Computed values

crystal & space group & method & enthalpy of formation [eV per atom] & lab value \\
\hline
tetragonal Sc$_{3}$Pt$_{2}$Ga & P4/mmm, no. 123 & MACE-MPA-0 (machine-learned potential) & -1.03 & - \\
tetragonal HgS & P4$_{2}$/mnm, no. 136 & MACE-MPA-0 (machine-learned potential) & -0.11 & HgS (red, P3121): formation enthalpy = -13.9 kcal/mol (298 K) \\